Calculated properties

## TaPd (P4/mmm), (101)-oriented surface, d_slab = 11.5 Å
r²SCAN results
mean distance to the nearest neighbour: 2.766 Å
distance between the film's outermost nuclei: 9.194 Å
shortest distance between two atoms: 2.756 Å

## Hf2PtSi2 (P4/mbm), neutral Pt_Hf, 40-atom supercell
GGA-PBEsol results
density of states within about 0.4 eV of the Fermi level: 0.381 states/eV per atom

## MnFe2Si (Fm-3m), Be_Mn, site fraction 1/8
r²SCAN results
lattice constant a: 5.554 Å
mean distance from the doped site to its 8 nearest neighbours: 2.354 Å
change in volume per atom: 0.322 %

## RuRhAlSi (F-43m), (110) surface, 4.2 Å film
vdW-DF3-opt1 results
remark: doubtful
density of states within about 0.2 eV of the Fermi level: 0.730 states/eV per atom

## ordered Hf0.5Ti1.5Cu (P4mm), (110)-oriented surface, d_slab = 6.3 Å
GGA-PBEsol results
surface energy: 2.17 J/m2

## SrPb3O4 (Pm-3m)
SevenNet-0 (machine-learned potential) results
elastic Debye temperature: 253.8 K

## Sc2InGa2N5 (C2/m)
PET-OMat-S (machine-learned potential) results
volume: 11.2 Å³/atom

## OsTlO3 (R-3), (11-20)-oriented surface, d_slab = 5.4 Å
HISS results
calculated smallest direct gap: 0.687 eV

## CrNi3 (P4/mmm), Pt substituting for Ni (next to 12 Ni), 1 in 27
HSE results
density of states within about 0.4 eV of the Fermi level: 0.797 states/eV per atom

## t-LaVO4, Cd_V, site fraction 1/6
GGA-PBEsol results
remark: doubtful
substitution energy: 12.14 eV

## Ca2MgCu4Si3 (C222), Y substituting for Ca, 1 in 6
HSE results
density of states within about 0.4 eV of the Fermi level: 0.339 states/eV per atom

## MnAl (Pm-3m), Ge substituting for Mn, 1 in 16
HSE results
density of states within about 0.4 eV of the Fermi level: 0.324 states/eV per atom
spin polarisation near the Fermi level: -49.20 %
net spin moment of the cell: 54.62 μB
largest spin moment on one atom: 4.047 μB

## HfTiCu (P4/mmm), (110) surface, 8.6 Å film
r²SCAN results
density of states within about 0.2 eV of the Fermi level: 1.115 states/eV per atom

## B2 VRu, Re_V, site fraction 1/16
HSE results
density of states within about 0.4 eV of the Fermi level: 0.608 states/eV per atom

## EuHg (Pm-3m), (110)-oriented surface, d_slab = 10.7 Å
GGA-PBEsol results
net moment: 3.55 μB/atom

## SnSi6C4Ge3 (P1), Al_Si (site 1 of 6), site fraction 1/18
HSE results
density of states within about 0.4 eV of the Fermi level: 0.085 states/eV per atom

## SrZn4O5 (C2/m)
GGA-PBEsol results
remark: doubtful
hole mass (harmonic mean over directions): 0.875 m_e

## KClF6 (R-3)
GGA-PBEsol results
hole mass (harmonic mean over directions): 3.815 m_e
shear modulus (Hill average): 7.55 GPa
Young's modulus (Hill average): 19.46 GPa
elastic constant C11: 23.95 GPa
elastic constant C12: 9.45 GPa

## RbAgO2 (C2/c), N_O, site fraction 1/16
r²SCAN results
net spin moment of the cell: 1 μB
largest spin moment on one atom: 0.801 μB

## Ba3ScRu2O9 (P-3m1), K_Ba (site 1 of 2), site fraction 1/6
GGA-PBEsol results
density of states within about 0.4 eV of the Fermi level: 0.479 states/eV per atom
net spin moment of the cell: 0.000 μB
largest spin moment on one atom: 0.994 μB

## TaNbMoMn (F-43m), neutral Mn_Mo, 32-atom supercell, referenced to the pure elements
r²SCAN results
defect formation energy: 0.08 eV

## UO2F2, H substituting for F in a sheet, 1 in 14
GGA-PBEsol results
lattice constant a: 4.176 Å
height between the outermost atoms: 3.511 Å
mean distance from the doped site to its 6 nearest neighbours: 2.358 Å
change in area per atom: -0.713 %

## Hf4MnFe3 (P4/mmm), (110)-oriented surface, d_slab = 6.6 Å
r²SCAN results
remark: doubtful
surface energy: 2.05 J/m2

## Ti4CrC2N3 (R3m), S_N (site 1 of 3), site fraction 1/12
r²SCAN+rVV10 results
density of states within about 0.4 eV of the Fermi level: 0.288 states/eV per atom
spin polarisation near the Fermi level: -12.66 %
largest spin moment on one atom: 2.488 μB